Calculated properties

formula & symmetry & system & theory & remark & result \\
\hline
hafnium germanate (HfGeO4) & Cmmm & at 5 GPa & DD-r2SCANH & - & computed smallest direct gap 4.335 eV \\
Ba2ZrSnO6 & Fm-3m & - & r2SCAN+SOC & - & volume 14.5 Å³ per atom \\
Hg4SeTe3 & Pm & on the lattice of Cd4SeTe3 & PBEsol & - & computed band gap 0.00 eV \\
NbMoS3Se & P3m1 & +1.5% uniaxial strain along [11-20], other dimensions held & GFN1-xTB (tight binding) & doubtful: it relaxed to a cell whose proportions differ from the given one's by over 8% & computed band gap 0.00 eV \\
Sn2S3Se & Ima2 & - & r²SCAN & - & lowest Γ-point phonon frequency excluding acoustic modes (imaginary reported as negative) 59.69 cm-1; directionally averaged lattice thermal conductivity κ_L at room temperature 5.262 W/m·K; Tr(κ_L)/3 at room temperature with zero isotopic mass variance 5.337 W/m·K \\
Nb2TaV3 & R-3m & - & r²SCAN & - & density 8.979 g/cc; average nearest-neighbor distance 2.702 angstrom; unit cell dimension a 5.092 angstrom; unit-cell edge length c 12.84 angstrom; mean bond length at the V site for 6-fold coordination 2.563 angstrom; mean bond length at the Ta site for 6-fold coordination 2.596 angstrom \\
Mg4AuGa & I422 & on the lattice of Mg4CuGa & vdW-DF3-opt1 & - & computed band gap 0.00 eV \\
Ta10MoW & C2/m & -0.75% biaxial strain in the (001) plane & PET-MAD-S 1.6 (machine-learned potential) & - & strain energy 1.325 meV/atom; mean in-plane stress σ_∥ (positive = tensile) -1.577 GPa \\
Na2LaO6I & R-3 & -2% biaxial strain in the (11-20) plane & AM05 & - & computed band gap 2.82 eV \\
ScGa2Al2N5 & R3m & +0.5% biaxial strain in the (0001) plane & r²SCAN & - & strain energy 0.754 meV/atom; mean in-plane stress σ_∥ (positive = tensile) 2.069 GPa \\
LaNiZn & P4/nmm & - & PBEsol & - & density 7.492 g/cc; average nearest-neighbor distance 2.660 angstrom; unit cell dimension a 3.889 angstrom; unit-cell edge length c 7.707 angstrom; average Zn-site bond length (4 nearest neighbors) 2.550 angstrom \\
Pb5S2Se3 & R-3m & - & LDA & - & lowest Γ-point phonon frequency excluding acoustic modes (imaginary reported as negative) 33.25 cm-1 \\
Tl4Bi & P-3m1 & - & BEEF-vdW & - & average DOS within approximately ±0.2 eV of the Fermi level 0.549 states/eV per atom \\
SnPt2Se6 & R-3 & - & rVV10 & doubtful: it relaxed to a cell whose proportions differ from the given one's by over 8% & computed band gap 0.00 eV \\
MnFeB2 & Amm2 & - & MS-B86bl & - & volume 8.2 Å³ per atom \\
SnGeSi4 & Imm2 & - & PET-OMat-S (machine-learned potential) & - & enthalpy of formation 0.10 eV/atom \\